Calculated properties

r2SCAN predicts that Y2Ni3PtP4 in P-4m2, #115 has a mean net atomic charge of Y from Bader analysis of 1.79 e, a mean net atomic charge of Ni from Bader analysis of -0.08 e, a mean net atomic charge of Pt from Bader analysis of -0.77 e and a mean net atomic charge of P from Bader analysis of -0.64 e. r2SCAN predicts that Sc3CS2 in Immm, #71 has a Sc-3d N(EF) per eV per Sc atom of 0.48, a C-2p N(EF) per eV per C atom of 0.064 and a S-3p N(EF) per eV per S atom of 0.047. r2SCAN predicts that ScNb5C5 in C2/m has a 400–700 nm absorption cross section per volume of a sphere in water in the small-particle limit of 12 μm²/μm³ and a 700–1350 nm absorption cross section per volume of a sphere in water in the small-particle limit of 5.3 μm²/μm³. HSE06 gives C10H15NO in P21, #4 a computed lowest direct bandgap of 5.87 eV and a computed Eg (with SOC) of 5.84 eV. r2SCAN gives La2Ru2Zn in C2/c, #15 a 5d-projected electron count per La site in the occupied bands of 2.3, a DOS-weighted average of E − EF over occupied La 5d states of -2.18 eV, a 4f-projected electron count per La site in the occupied bands of 0.3, a DOS-weighted average of E − EF over occupied La 4f states of -1.56 eV, a 4d-projected electron count per Ru site in the occupied bands of 7.5 and a DOS-weighted average of E − EF over occupied Ru 4d states of -1.89 eV. r2SCAN predicts that ScMg2Ag2 in Cmmm, #65 has a ρλ figure of merit along the worst transport axis of 12.8 ×10⁻¹⁶ Ω m². HSE06 predicts that InF3 in Pnma has a computed bandgap of 5.5 eV. In the lab, InF3 (R-3c) shows a band gap of 8.2 eV. r2SCAN gives Cu2ZnO4 in I41/a, #88 an electron eff. mass (ab plane) of 3.4 mₑ and an electron effective mass along [001] of 1.7 mₑ.